{"formula": "monoclinic hafnium(IV) oxide", "case": "As-on-O substitution (As_O), 3-fold Hf-coordinated O site, mean distance 2.08 Å, total magnetic moment 1 μB for q = 0 and 0 μB for q = -1", "xc": "HSE06", "remark": "one charge is never the lowest (negative U); the host also self-traps holes; such energies were too low in their lab check", "vertical emission energy if radiative (hole capture at charge -1) [eV]": 2.55, "vertical photoionization energy (hole release from charge 0) [eV]": 4.43}